Simulation summary

Calculations on the Li–In complex (Li_Zn–In_Zn) in ZnSe (charge 0, Cs symmetry, local vibrational mode: the 3rd highest of 3, mainly a stretch of Se-Li) with DFT-r2SCAN yield an isotope shift of the harmonic wavenumber (⁶Li in place of ⁷Li at the defect's Li) of 27.6 cm-1.

With DFT-r2SCAN, we obtain for Mo on W's site next to interstitial H in 2H-WSe2 [P63/mmc] (2H polytype, at the measured lattice, charge +1, Cs symmetry, local vibrational mode: the 2nd highest of 3 found about its light atoms) an isotope shift of the harmonic wavenumber (D in place of the defect's H) of -392.6 cm-1 and a harmonic H/D wavenumber ratio (D in place of the defect's H) of 1.412.

With DFT-r2SCAN, we obtain for the H–vacancy complex (Hᵢ–V_Ge) in alpha-quartz GeO₂ [#152] (charge 0, C1 symmetry, local vibrational mode: the 2nd highest of 4, mostly of atoms other than the defect's H and O, in a phonon gap) (remark: its lab check passed, but had no case like this) an isotope shift of the harmonic wavenumber (¹⁸O in place of ¹⁶O at an O 0.97 Å from the defect's H) of -34.0 cm-1.

Calculations on the H–vacancy complex (Hᵢ–V_O) in zircon (ZrSiO₄) (charge -3, C1 symmetry, local vibrational mode: the highest of 3, mainly a stretch of Zr-H) with DFT-r2SCAN yield an isotope shift of the harmonic wavenumber (D in place of the defect's H) of -475.2 cm-1 and a harmonic H/D wavenumber ratio (D in place of the defect's H) of 1.402.

Calculations on the F–Cd complex (Fᵢ–Cd_Ga) in GaN (charge -1, C1 but nearly Cs symmetry, local vibrational mode: the 4th highest of 8, mostly of atoms other than the defect's F, in a phonon gap) with DFT-r2SCAN (remark: its lab check passed, but had no case like this) yield an isotope shift of the harmonic wavenumber (¹⁵N in place of ¹⁴N at an N 2.42 Å from the defect's F) of -12.2 cm-1.

Calculations on the Si–Ga complex (Si_Al–Ga_Al) in AlN (charge -1, Cs symmetry, local vibrational mode: the only one, mainly a stretch of N-Si) with DFT-r2SCAN yield an isotope shift of the harmonic wavenumber (³⁰Si in place of ²⁸Si at the defect's Si) of -6.6 cm-1 and an isotope shift of the harmonic wavenumber (¹⁵N in place of ¹⁴N at an N 1.68 Å from the defect's Si) of -23.1 cm-1.

Calculations on the O–N complex (O_P–N_P) in InP (charge -1, C1 but nearly Cs symmetry, local vibrational mode: the 4th highest of 5) with DFT-r2SCAN yield an isotope shift of the harmonic wavenumber (¹⁸O in place of ¹⁶O at the defect's O) of -18.5 cm-1.

With DFT-r2SCAN, we obtain for vanadium replacing Si adjacent to P replacing Si in 4H-SiC [#186] (4H polytype, charge +1, C1 symmetry, local vibrational mode: the only one, mostly of atoms other than the defect's P, in a phonon gap) (remark: its lab check passed, but had no case like this) an isotope shift of the harmonic wavenumber (¹³C in place of ¹²C at a C 1.79 Å from the defect's P) of -15.4 cm-1.